compound & system & method & remark & E$_{IS}$ − E(DB⁰) − E(H$_{2}$S, gas) [eV] & apparent reaction barrier measured from the isolated neutral dangling bond and gaseous H$_{2}$S [eV] & final-state energy relative to the isolated neutral dangling bond and gas-phase H$_{2}$S [eV] \\
\hline
silicon dangling bond with two N neighbors and one O neighbor, near the interface between Si(001) and Si$_{4}$O$_{5}$N$_{2}$ & 1.9 Å into the amorphous Si4O5N2 from interface 1, total charge 0, reaction: Si• + H2S → Si-SH + H & HISS & one path at one site in one model; not checked against measurements & 0.04 & 0.71 & 0.62 \\